Relaxed structures from a DFT study of interstitial Ar at the 90° Shockley partial in Si (Fd-3m)

They can include metastable forms and reference structures, such as a clean host or a free molecule. Learned potentials proposed many of the starting structures, and made any amorphous part.

The defect in the dipole's cell (ArSi576, charge +2, net moment 0.7 μB), relaxed in r2SCAN:
577
Lattice="18.8433 -18.9121 -0.0004 21.0148 18.9121 -0.0003 0 0 15.3992" pbc="T T T"
Si 16.448 -12.995 0.044
Si 23.087 -12.985 0.046
Si 18.666 -12.207 0.04
Si 25.259 -12.146 0.041
Si 11.923 -9.865 0.028
Si 18.63 -9.847 -0.001
Si 7.476 -6.656 0.046
Si 9.707 -5.795 0.044
Si 31.831 -2.884 0.047
Si 35.82 0.446 0.014
Si 30.681 5.846 0
Si 32.932 6.644 0.033
Si 26.249 9.059 -0.001
Si 28.487 9.861 0.024
Si 15.173 12.185 0.033
Si 21.771 12.2 0.029
Si 17.379 12.924 0.002
Si 23.984 12.991 0.042
Si 17.327 15.253 0.005
Si 21.019 -16.152 0.095
Si 16.55 -15.353 0.09
Si 9.7 -3.379 0.067
Si 5.088 -2.751 0.103
Si 31.538 -0.605 0.144
Si 35.337 2.77 0.083
Si 8.646 2.9 0.131
Si 4.352 3.573 0.101
Si 23.896 15.35 0.082
Si 19.48 16.115 0.067
Si 38.06 -0.432 0.169
Si 2.522 0.405 0.177
Si 4.769 -0.394 0.255
Si 9.095 0.622 0.529
Si 11.359 0.63 1.426
Si 15.729 -0.401 1.694
Si 28.681 -0.442 1.728
Si 24.613 0.405 1.725
Si 19.877 -3.553 1.834
Si 26.428 -3.554 1.841
Si 13.144 -3.482 1.824
Si 15.439 -2.748 1.823
Si 22.11 -2.744 1.829
Si 22.363 -0.391 1.767
Si 17.985 0.391 1.76
Si 18.269 2.741 1.82
Si 24.931 2.749 1.836
Si 11.771 2.913 1.785
Si 20.503 3.543 1.834
Si 27.225 3.492 1.842
Si 13.984 3.6 1.805
Si 14.047 5.94 1.846
Si 15.262 -9.884 1.926
Si 21.943 -9.841 1.921
Si 28.53 -9.772 1.871
Si 17.499 -9.085 1.917
Si 24.14 -9.029 1.914
Si 17.538 -6.714 1.878
Si 24.157 -6.682 1.88
Si 30.762 -6.736 1.87
Si 13.079 -5.864 1.878
Si 19.77 -5.916 1.872
Si 26.363 -5.899 1.863
Si 28.637 -2.807 1.851
Si 20.622 5.902 1.87
Si 27.313 5.87 1.886
Si 29.57 6.638 1.945
Si 16.253 6.705 1.866
Si 22.853 6.696 1.88
Si 9.691 6.819 1.864
Si 16.281 9.051 1.905
Si 22.899 9.058 1.917
Si 11.917 9.849 1.869
Si 18.486 9.833 1.913
Si 25.128 9.846 1.928
Si 17.708 -16.147 2.011
Si 19.907 -15.351 2.012
Si 19.787 -12.994 1.968
Si 15.268 -12.274 1.961
Si 21.986 -12.197 1.964
Si 10.806 -9.037 1.951
Si 10.825 -6.631 1.956
Si 6.325 -5.888 1.978
Si 32.947 -5.891 1.962
Si 6.259 -3.516 2.016
Si 32.9 -3.518 2.023
Si 35.177 -2.913 1.979
Si 8.477 -2.652 2.027
Si 35.712 -0.64 2.006
Si 31.62 2.669 1.969
Si 5.447 2.772 2.037
Si 34.031 3.365 1.992
Si 7.574 3.671 2.043
Si 34.037 5.791 1.967
Si 7.513 6.005 1.971
Si 29.597 9.037 1.95
Si 18.466 12.183 1.95
Si 25.116 12.216 1.964
Si 20.663 12.981 1.963
Si 20.576 15.336 2.006
Si 22.767 16.141 2.016
Si 1.474 -0.409 2.097
Si 30.802 0.398 2.134
Si 39.097 0.411 2.102
Si 5.827 0.425 2.205
Si 8.101 -0.314 2.39
Ar 33.426 0.035 2.766
Si 12.368 -0.309 3.42
Si 14.658 0.403 3.595
Si 12.025 -2.652 3.741
Si 19.053 -0.406 3.694
Si 25.501 -0.399 3.719
Si 21.301 0.403 3.707
Si 27.691 0.373 3.663
Si 14.986 2.748 3.722
Si 17.206 3.537 3.748
Si 10.772 3.765 3.735
Si 18.625 -9.853 3.846
Si 25.221 -9.82 3.842
Si 14.154 -9.068 3.845
Si 20.839 -9.059 3.84
Si 27.418 -9.042 3.797
Si 14.188 -6.684 3.806
Si 20.861 -6.701 3.803
Si 27.414 -6.723 3.784
Si 29.633 -6.041 3.779
Si 16.439 -5.915 3.797
Si 23.072 -5.9 3.799
Si 29.625 -3.736 3.765
Si 16.538 -3.55 3.754
Si 23.157 -3.547 3.766
Si 18.795 -2.76 3.757
Si 25.366 -2.755 3.76
Si 28.27 2.687 3.811
Si 21.582 2.754 3.76
Si 23.837 3.548 3.767
Si 17.316 5.895 3.787
Si 23.955 5.91 3.804
Si 10.777 6.071 3.777
Si 19.533 6.687 3.799
Si 26.206 6.683 3.817
Si 12.995 6.751 3.773
Si 19.577 9.044 3.836
Si 13 9.074 3.794
Si 21.79 9.839 3.847
Si 15.196 9.851 3.827
Si 21.018 -16.154 3.948
Si 16.555 -15.362 3.919
Si 16.447 -13.003 3.887
Si 23.084 -12.99 3.895
Si 18.663 -12.212 3.884
Si 25.256 -12.153 3.889
Si 11.918 -9.872 3.871
Si 7.478 -6.657 3.897
Si 9.708 -5.796 3.893
Si 9.702 -3.379 3.916
Si 35.362 2.717 3.902
Si 30.606 3.431 3.942
Si 30.665 5.827 3.904
Si 32.919 6.633 3.886
Si 26.249 9.06 3.851
Si 28.487 9.859 3.878
Si 15.177 12.192 3.874
Si 21.772 12.199 3.886
Si 17.379 12.947 3.898
Si 23.984 12.992 3.895
Si 23.897 15.352 3.939
Si 31.729 -2.813 3.958
Si 5.089 -2.75 3.954
Si 2.519 0.404 4.04
Si 8.648 2.901 3.981
Si 4.35 3.569 3.951
Si 17.323 15.284 3.965
Si 19.488 16.129 3.954
Si 4.769 -0.393 4.107
Si 38.169 -0.411 4.099
Si 35.972 0.401 4.12
Si 31 -0.588 4.364
Si 9.099 0.623 4.378
Si 11.361 0.631 5.275
Si 28.857 -0.649 5.388
Si 15.728 -0.401 5.546
Si 17.985 0.39 5.616
Si 11.771 2.914 5.635
Si 28.517 -9.788 5.72
Si 30.731 -6.775 5.713
Si 17.544 -6.703 5.729
Si 24.138 -6.709 5.728
Si 13.081 -5.865 5.727
Si 19.774 -5.911 5.726
Si 26.341 -5.948 5.708
Si 19.873 -3.551 5.692
Si 26.371 -3.62 5.686
Si 13.145 -3.483 5.673
Si 28.574 -2.943 5.672
Si 15.44 -2.749 5.673
Si 22.102 -2.746 5.692
Si 22.31 -0.391 5.664
Si 24.528 0.423 5.658
Si 18.268 2.74 5.672
Si 24.906 2.762 5.709
Si 20.501 3.542 5.688
Si 27.194 3.522 5.732
Si 13.983 3.602 5.654
Si 14.046 5.941 5.694
Si 20.622 5.901 5.722
Si 16.251 6.709 5.713
Si 22.852 6.695 5.734
Si 9.685 6.807 5.713
Si 16.278 9.056 5.749
Si 11.901 9.82 5.717
Si 13.084 -13.041 5.805
Si 19.782 -12.997 5.817
Si 15.309 -12.224 5.806
Si 21.98 -12.203 5.813
Si 15.284 -9.852 5.773
Si 21.934 -9.851 5.771
Si 17.514 -9.067 5.767
Si 10.808 -9.039 5.8
Si 24.129 -9.048 5.763
Si 10.826 -6.633 5.805
Si 32.908 -5.957 5.793
Si 6.327 -5.888 5.828
Si 32.845 -3.619 5.847
Si 34.999 -2.785 5.841
Si 31.928 2.674 5.836
Si 34.174 3.493 5.828
Si 27.302 5.891 5.754
Si 7.507 5.998 5.821
Si 29.562 6.651 5.819
Si 29.596 9.046 5.811
Si 22.9 9.057 5.769
Si 18.486 9.829 5.769
Si 25.129 9.846 5.781
Si 18.469 12.177 5.818
Si 25.118 12.215 5.815
Si 20.663 12.983 5.82
Si 17.703 -16.149 5.863
Si 19.901 -15.351 5.862
Si 6.262 -3.516 5.867
Si 8.48 -2.652 5.876
Si 34.628 -0.44 5.925
Si 5.446 2.769 5.887
Si 7.572 3.667 5.893
Si 20.582 15.338 5.873
Si 22.773 16.143 5.877
Si 1.504 -0.405 5.984
Si 39.144 0.422 6.022
Si 32.279 0.328 6.093
Si 5.831 0.424 6.055
Si 8.104 -0.313 6.238
Si 12.367 -0.308 7.27
Si 27.966 0.324 7.37
Si 14.655 0.405 7.446
Si 25.686 -0.398 7.503
Si 27.418 -9.046 7.65
Si 27.416 -6.727 7.636
Si 29.637 -6.05 7.632
Si 16.441 -5.912 7.649
Si 23.083 -5.893 7.65
Si 29.637 -3.747 7.604
Si 16.536 -3.548 7.608
Si 23.175 -3.537 7.619
Si 18.792 -2.759 7.614
Si 12.026 -2.652 7.59
Si 25.393 -2.746 7.604
Si 19.034 -0.404 7.564
Si 21.272 0.407 7.59
Si 28.363 2.666 7.608
Si 14.983 2.75 7.572
Si 21.573 2.756 7.62
Si 17.203 3.538 7.596
Si 23.827 3.557 7.636
Si 10.77 3.763 7.586
Si 17.313 5.895 7.634
Si 10.774 6.068 7.628
Si 12.993 6.747 7.624
Si 12.996 9.069 7.645
Si 16.45 -12.998 7.737
Si 23.083 -12.989 7.745
Si 18.666 -12.209 7.735
Si 25.255 -12.155 7.74
Si 11.925 -9.865 7.721
Si 18.629 -9.848 7.697
Si 25.22 -9.822 7.694
Si 14.161 -9.061 7.695
Si 20.843 -9.055 7.692
Si 7.479 -6.652 7.75
Si 14.19 -6.679 7.657
Si 20.87 -6.696 7.655
Si 9.71 -5.795 7.742
Si 30.708 3.38 7.744
Si 30.703 5.796 7.734
Si 23.951 5.916 7.663
Si 32.942 6.645 7.73
Si 19.531 6.685 7.65
Si 26.201 6.692 7.68
Si 19.576 9.04 7.688
Si 26.249 9.067 7.708
Si 15.193 9.845 7.675
Si 21.789 9.839 7.697
Si 28.487 9.866 7.733
Si 15.164 12.183 7.713
Si 21.774 12.198 7.737
Si 17.349 12.99 7.725
Si 23.986 12.991 7.746
Si 21.02 -16.152 7.797
Si 16.554 -15.359 7.775
Si 9.704 -3.378 7.765
Si 31.769 -2.874 7.792
Si 5.094 -2.749 7.806
Si 35.684 0.386 7.849
Si 35.354 2.744 7.769
Si 8.646 2.9 7.832
Si 4.352 3.571 7.801
Si 17.259 15.343 7.765
Si 23.903 15.35 7.79
Si 19.439 16.149 7.781
Si 37.959 -0.408 7.865
Si 2.555 0.411 7.902
Si 4.791 -0.392 7.967
Si 31.329 -0.592 8.15
Si 9.096 0.622 8.23
Si 11.359 0.63 9.126
Si 29.072 -0.601 9.175
Si 15.717 -0.399 9.402
Si 26.43 -3.577 9.528
Si 13.143 -3.481 9.525
Si 19.885 -3.545 9.542
Si 28.649 -2.886 9.508
Si 15.437 -2.747 9.526
Si 22.119 -2.74 9.541
Si 22.389 -0.39 9.49
Si 17.969 0.394 9.476
Si 24.65 0.404 9.455
Si 18.259 2.744 9.525
Si 24.952 2.751 9.539
Si 11.77 2.913 9.486
Si 20.492 3.544 9.542
Si 27.255 3.487 9.545
Si 13.981 3.603 9.506
Si 14.044 5.943 9.547
Si 15.289 -9.845 9.625
Si 21.943 -9.843 9.621
Si 28.516 -9.791 9.573
Si 17.52 -9.061 9.618
Si 10.812 -9.035 9.648
Si 24.139 -9.034 9.614
Si 30.734 -6.78 9.568
Si 17.551 -6.697 9.579
Si 24.16 -6.689 9.578
Si 32.916 -5.977 9.648
Si 13.081 -5.863 9.578
Si 19.782 -5.906 9.576
Si 26.367 -5.916 9.558
Si 20.618 5.9 9.573
Si 27.326 5.867 9.588
Si 29.586 6.632 9.648
Si 16.25 6.705 9.561
Si 22.846 6.7 9.586
Si 9.684 6.805 9.565
Si 16.278 9.049 9.594
Si 22.898 9.061 9.619
Si 11.9 9.817 9.571
Si 18.479 9.841 9.607
Si 25.126 9.852 9.632
Si 18.453 12.195 9.639
Si 17.703 -16.148 9.706
Si 19.9 -15.35 9.71
Si 13.089 -13.023 9.661
Si 19.786 -12.994 9.666
Si 15.315 -12.217 9.657
Si 21.984 -12.198 9.664
Si 10.827 -6.63 9.655
Si 6.327 -5.882 9.678
Si 32.86 -3.645 9.701
Si 6.265 -3.513 9.717
Si 35 -2.771 9.694
Si 8.483 -2.652 9.728
Si 31.953 2.661 9.695
Si 5.444 2.769 9.739
Si 34.179 3.518 9.684
Si 7.571 3.667 9.745
Si 7.505 5.997 9.673
Si 29.605 9.035 9.651
Si 25.119 12.219 9.666
Si 20.652 12.991 9.658
Si 20.559 15.347 9.694
Si 22.756 16.145 9.71
Si 1.446 -0.405 9.784
Si 34.643 -0.421 9.81
Si 39.059 0.407 9.768
Si 5.84 0.426 9.914
Si 32.362 0.322 10.004
Si 8.111 -0.313 10.096
Si 12.362 -0.308 11.122
Si 28.08 0.311 11.21
Si 25.765 -0.392 11.342
Si 14.647 0.405 11.299
Si 12.023 -2.652 11.442
Si 25.426 -2.733 11.448
Si 19.059 -0.403 11.399
Si 21.313 0.403 11.411
Si 14.981 2.75 11.424
Si 10.771 3.763 11.437
Si 18.636 -9.842 11.548
Si 25.224 -9.817 11.545
Si 14.165 -9.055 11.545
Si 20.85 -9.049 11.542
Si 27.421 -9.037 11.5
Si 14.193 -6.674 11.507
Si 20.881 -6.689 11.505
Si 27.426 -6.716 11.487
Si 29.645 -6.033 11.485
Si 16.444 -5.908 11.499
Si 23.096 -5.884 11.499
Si 29.657 -3.726 11.459
Si 16.54 -3.544 11.456
Si 23.201 -3.527 11.465
Si 18.798 -2.756 11.46
Si 28.387 2.663 11.459
Si 21.586 2.755 11.457
Si 17.199 3.542 11.45
Si 23.842 3.549 11.46
Si 17.31 5.901 11.488
Si 23.957 5.91 11.501
Si 10.774 6.069 11.479
Si 19.529 6.687 11.496
Si 26.208 6.684 11.508
Si 12.991 6.752 11.479
Si 19.575 9.041 11.524
Si 12.993 9.075 11.502
Si 26.251 9.062 11.547
Si 15.198 9.829 11.525
Si 21.786 9.843 11.544
Si 21.009 -16.152 11.646
Si 16.565 -15.351 11.624
Si 16.458 -12.99 11.589
Si 23.081 -12.989 11.597
Si 18.673 -12.203 11.586
Si 25.255 -12.152 11.591
Si 11.927 -9.853 11.573
Si 7.478 -6.652 11.594
Si 9.71 -5.797 11.593
Si 9.703 -3.381 11.618
Si 31.797 -2.878 11.643
Si 35.37 2.756 11.615
Si 30.722 3.391 11.586
Si 30.711 5.806 11.58
Si 32.945 6.662 11.581
Si 28.487 9.867 11.569
Si 15.177 12.159 11.56
Si 21.769 12.202 11.576
Si 17.357 12.977 11.567
Si 23.982 12.995 11.591
Si 17.273 15.328 11.598
Si 23.897 15.355 11.627
Si 19.449 16.144 11.622
Si 5.089 -2.748 11.65
Si 38.015 -0.406 11.693
Si 2.506 0.404 11.719
Si 35.784 0.408 11.663
Si 8.647 2.9 11.682
Si 4.345 3.569 11.652
Si 4.761 -0.393 11.802
Si 31.389 -0.591 12.018
Si 9.1 0.624 12.084
Si 11.359 0.631 12.98
Si 29.144 -0.587 13.084
Si 15.725 -0.4 13.244
Si 22.4 -0.388 13.326
Si 17.981 0.393 13.311
Si 24.664 0.405 13.278
Si 11.771 2.914 13.337
Si 28.517 -9.784 13.424
Si 30.729 -6.754 13.432
Si 17.553 -6.694 13.428
Si 24.167 -6.683 13.429
Si 13.081 -5.864 13.428
Si 19.785 -5.903 13.424
Si 26.375 -5.905 13.41
Si 26.447 -3.564 13.381
Si 13.143 -3.482 13.375
Si 19.892 -3.542 13.387
Si 28.669 -2.865 13.368
Si 15.438 -2.748 13.373
Si 22.127 -2.737 13.383
Si 18.267 2.743 13.369
Si 24.941 2.753 13.377
Si 20.502 3.545 13.383
Si 27.229 3.501 13.367
Si 13.982 3.602 13.357
Si 14.045 5.942 13.397
Si 20.621 5.904 13.418
Si 27.316 5.877 13.426
Si 16.249 6.71 13.418
Si 22.852 6.696 13.429
Si 9.684 6.81 13.416
Si 11.897 9.835 13.427
Si 13.097 -13.004 13.51
Si 19.783 -12.994 13.52
Si 15.323 -12.208 13.508
Si 21.983 -12.197 13.516
Si 15.293 -9.839 13.475
Si 21.945 -9.84 13.473
Si 17.523 -9.057 13.467
Si 10.81 -9.036 13.501
Si 24.142 -9.029 13.465
Si 10.827 -6.631 13.508
Si 32.93 -6.003 13.492
Si 6.325 -5.888 13.525
Si 32.888 -3.683 13.529
Si 35.026 -2.811 13.532
Si 31.969 2.702 13.54
Si 34.192 3.542 13.527
Si 7.507 6 13.522
Si 29.568 6.66 13.475
Si 16.277 9.056 13.455
Si 22.898 9.059 13.464
Si 29.597 9.052 13.491
Si 18.487 9.824 13.451
Si 25.128 9.846 13.477
Si 18.47 12.168 13.472
Si 25.115 12.216 13.511
Si 20.66 12.984 13.505
Si 20.579 15.34 13.53
Si 17.693 -16.148 13.566
Si 19.895 -15.352 13.566
Si 6.258 -3.516 13.564
Si 8.477 -2.653 13.576
Si 34.756 -0.457 13.57
Si 1.462 -0.408 13.643
Si 39.083 0.41 13.613
Si 5.444 2.77 13.586
Si 7.571 3.668 13.593
Si 22.769 16.143 13.558
Si 32.561 0.398 13.747
Si 5.823 0.423 13.752
Si 8.098 -0.315 13.938
Si 12.368 -0.309 14.971
Si 28.037 0.348 15.041
Si 14.656 0.404 15.145
Si 19.055 -0.404 15.24
Si 25.735 -0.389 15.188
Si 21.303 0.404 15.244
Si 27.43 -6.7 15.343
Si 16.441 -5.912 15.347
Si 23.091 -5.884 15.347
Si 29.654 -3.666 15.342
Si 16.539 -3.548 15.304
Si 23.195 -3.528 15.312
Si 18.796 -2.758 15.304
Si 12.023 -2.652 15.291
Si 25.419 -2.732 15.297
Si 14.986 2.749 15.272
Si 28.332 2.695 15.286
Si 21.586 2.755 15.305
Si 17.206 3.539 15.297
Si 23.843 3.547 15.309
Si 10.77 3.764 15.286
Si 17.315 5.896 15.337
Si 10.775 6.07 15.328
Si 19.532 6.689 15.347
Si 12.993 6.75 15.326
Si 12.998 9.073 15.347
Si 25.229 -9.81 15.395
Si 14.159 -9.063 15.396
Si 20.846 -9.051 15.392
Si 27.426 -9.024 15.352
Si 14.19 -6.68 15.358
Si 20.876 -6.691 15.353
Si 29.644 -5.987 15.354
Si 30.633 3.457 15.374
Si 23.956 5.909 15.35
Si 26.208 6.68 15.361
Si 19.576 9.045 15.381
Si 15.194 9.846 15.389
Si 21.789 9.84 15.394
